We ran WC on HfZrTi₂Ge₂ (P4mm, tetragonal) (1/1 SL) and found that its electronic density of states near the Fermi level (within about 0.4 eV) is 0.803 states/eV per atom.
We ran r2SCAN+D3(BJ)-ATM on Nb5RuSiGe (P-4m2) (2 + 2 superlattice) and found that its electronic density of states near the Fermi level (within about 0.4 eV) is 0.460 states/eV per atom.